Computed values

compound & space group & system & theory & remark & result \\
\hline
lithium lead oxide (Li8PbO6) & R-3 & - & PBE+D3 & doubtful & direction-averaged hole mass m_h (harmonic mean) 1.950 m₀ \\
lead tin oxide (Pb3SnO4) & Pm & -2% (001) biaxial strain & rev-vdW-DF2 & doubtful & direction-averaged hole mass m_h (harmonic mean) 2.323 m₀ \\
cesium lead oxide (Cs2PbO3) & Cmcm & +3% (001) biaxial strain & PBE & doubtful & direction-averaged hole mass m_h (harmonic mean) 2.366 m₀ \\
ZnSiN2 & P21/c & -1.5% (001) biaxial strain & PBE+U & doubtful & direction-averaged hole mass m_h (harmonic mean) 1.123 m₀ \\
ordered Mg0.75Hg0.25S0.25Te0.75 & Pmm2 & +1% uniaxial strain parallel to [100] & PBE & - & direction-averaged hole mass m_h (harmonic mean) 0.333 m₀ \\
CsBa2PBr2 & P-6m2 & - & PBEsol+D3(BJ) & doubtful & direction-averaged hole mass m_h (harmonic mean) 2.844 m₀ \\
lutetium indium gallium oxide (LuIn2GaO6) & P-6m2 & - & PBE & doubtful & direction-averaged hole mass m_h (harmonic mean) 1.893 m₀ \\
scandium indium aluminum oxide (ScInAl2O6) & R3 & -4.5% uniaxial strain parallel to [0001] & WC & - & direction-averaged hole mass m_h (harmonic mean) 0.878 m₀ \\
lead sulfide (PbS) & - & isolated sheet & revPBE & - & direction-averaged hole mass m_h (harmonic mean) 0.164 m₀ \\
ordered Sc0.6In0.4N & R-3m & - & WC & - & direction-averaged hole mass m_h (harmonic mean) 0.401 m₀ \\
ordered Hf0.5Ti0.5O2 & P21/m & - & r2SCAN & doubtful & direction-averaged hole mass m_h (harmonic mean) 1.526 m₀ \\
Sn2SO5 & C2/m & same cell size and shape as Pb2SO5 & r2SCAN & - & direction-averaged hole mass m_h (harmonic mean) 1.987 m₀ \\
As2SeTe2 & R-3m & - & PBE+D3 & doubtful: the gap is so narrow that the bands may be inverted & direction-averaged hole mass m_h (harmonic mean) 0.093 m₀ \\
In3Ga5Se6S2 & P3m1 & +2% biaxial strain in the (0001) plane, other dimensions held & rev-vdW-DF2 & doubtful: the gap is so narrow that the bands may be inverted & direction-averaged hole mass m_h (harmonic mean) 0.135 m₀ \\
rutile SnO2 & P42/mnm & - & PBEsol & - & direction-averaged hole mass m_h (harmonic mean) 1.435 m₀ \\
Mg6O5S & P2/m & -1.5% uniaxial strain parallel to [010] & PBEsol & doubtful & direction-averaged hole mass m_h (harmonic mean) 0.525 m₀ \\
ordered In0.125Al0.875P & R3m & - & PBE+D3 & - & direction-averaged hole mass m_h (harmonic mean) 0.402 m₀ \\
BaPbTiO4 & I4mm & - & PBE+U & - & direction-averaged hole mass m_h (harmonic mean) 0.818 m₀ \\
ideal beta-cristobalite SiO2 & - & at 1.5 GPa & MS2 & doubtful & direction-averaged hole mass m_h (harmonic mean) 1.574 m₀ \\
WO3 & P-421m & +2.4% biaxial strain in the (001) plane, other dimensions held & BLYP & doubtful & direction-averaged hole mass m_h (harmonic mean) 1.822 m₀ \\
aluminum gallium arsenide (Al2GaAs3) & I-4m2 & +2% (110) biaxial strain & SCAN & - & direction-averaged hole mass m_h (harmonic mean) 0.190 m₀; strain energy 6.923 meV atom⁻¹; half-trace of the in-plane stress tensor (compression negative) 2.316 GPa \\
ordered ZnSe0.25Te0.75 & Pmm2 & - & LDA & - & direction-averaged hole mass m_h (harmonic mean) 0.194 m₀; Hill shear modulus 27.37 GPa; Hill Young's modulus E_H 71.03 GPa; ν (Hill average) 0.298; longitudinal acoustic velocity (polycrystalline average) 4.048 km s⁻¹ \\
tin nitride (Sn3N4) & I-43d & - & LDA & doubtful: the gap is so narrow that the bands may be inverted & direction-averaged hole mass m_h (harmonic mean) 1.698 m₀ \\
cerium tin oxide (Ce3SnO8) & C2/m & - & LDA & doubtful & direction-averaged hole mass m_h (harmonic mean) 2.318 m₀ \\
magnesium tin oxide (MgSn5O6) & Cm & +0.8% uniaxial strain parallel to [010] & r2SCAN & - & direction-averaged hole mass m_h (harmonic mean) 0.857 m₀; strain energy 0.562 meV atom⁻¹; applied uniaxial stress (σ > 0 for tension) 1.490 GPa \\
Sb4GaVO10 & Cm & -0.8% (001) biaxial strain & LDA & doubtful & direction-averaged hole mass m_h (harmonic mean) 2.957 m₀ \\
SiGe & P3m1 & at 4 GPa & GLLB-SC & - & direction-averaged hole mass m_h (harmonic mean) 0.185 m₀ \\
cadmium zinc sulfide (CdZn2S3) & P3m1 & -3.6% uniaxial strain parallel to [1-100] & r2SCAN & - & direction-averaged hole mass m_h (harmonic mean) 0.579 m₀; strain energy 6.646 meV atom⁻¹; applied uniaxial stress (σ > 0 for tension) -2.622 GPa \\
tin tungsten oxide (SnWO5) & Pmn21 & - & r2SCAN & - & direction-averaged hole mass m_h (harmonic mean) 2.400 m₀ \\
lanthanum zinc zirconium oxide (La2ZnZr3O10) & I-4m2 & - & PBE & doubtful & direction-averaged hole mass m_h (harmonic mean) 1.899 m₀ \\
cubic perovskite BaZrO3 & - & - & PW91 & doubtful & direction-averaged hole mass m_h (harmonic mean) 1.267 m₀ \\
marcasite FeS2 & Pnnm & -1% (001) biaxial strain & PBE & doubtful & direction-averaged hole mass m_h (harmonic mean) 0.866 m₀ \\